Calculated properties

Crystal & Theory & Remark & Result \\
\hline
Au on Se's site in free-standing monolayer 2H-MoSe2 & HSE & not checked against measurements & formation energy when neutral (from fcc Au and solid Se) 3.10 eV \\
free-standing monolayer 2H-WSe₂ with V replacing W beside a missing Se atom & r2SCAN+rVV10 & a lower bound, as the guest's own compounds aren't counted; not checked against measurements & formation energy when neutral (W-rich, with V from bcc V) 1.77 eV; formation energy when neutral (Se-rich, with V from bcc V) 0.95 eV \\